Calculated properties

1. aqueous [Ru(NH3)3(OH)(H2O)2]⁺, octahedral, singlet: ωB97M-V/SMD//B3LYP-D4 with no outer waters lowest Wiberg bond order from Ru to ammonia 0.36, highest Wiberg bond order from Ru to ammonia 0.42, Wiberg bond order from Ru to hydroxide 0.42, Wiberg bond order from Ru to water 0.22
2. [Ru(NH3)5(H2O)]3+ (solvent: water), doublet state, octahedral geometry: ωB97M-V/SMD//B3LYP-D4 with no outer waters lowest Wiberg bond order from Ru to ammonia 0.41, highest Wiberg bond order from Ru to ammonia 0.48, Wiberg bond order from Ru to water 0.34